| compound | method | remark | migration barrier of the pair of substitutional Mg and a vacancy on Cu sites (along [1-10]) [eV] | migration barrier of the pair of substitutional Mg and a vacancy on Cu sites (along [11-1]) [eV] | migration barrier of the Mg interstitial or interstitialcy (along [1-10]) [eV] | migration barrier of the Mg interstitial or interstitialcy (along [11-1]) [eV] |
|---|---|---|---|---|---|---|
| migration of Mg along a Σ3 [1-10](112) symmetric tilt grain boundary in fcc-Cu | DFT (r2SCAN) | this method missed its lab check | 0.56 | 1.06 | 0.72 | 0.98 |